Computed values

- Al₂In₂PAs₃ (No. 156), -2.4% biaxial strain parallel to (101̄0): DFT (r2SCAN) (remark: without LO-TO splitting) highest zone-center phonon 447 cm-1
- AlGa₅Sb₆ (No. 21): DFT (PBEsol) volume 28.6 Å³/atom